Crystal  Case  Method  Remark  Equilibrium trap charge state with the Fermi level at Ev of Si0.75Ge0.25 [e]  Stable charge state at the CBM of Si0.75Ge0.25 [e]
SiO2 on Si0.75Ge0.25(001) strained to Si  Si dangling bond (backed by two Si and one Ge, a model of the Pb1 centre) with added O near the interface, 1.0 Å into the Si0.75Ge0.25 from interface 1  r²SCAN  one site in one model; shallow levels aren't counted; a lower structure may be missing; the passivant also bonds to other atoms; its rebonding leaves an atom further out short of a bond; its depth differs with its charge  0.00  -1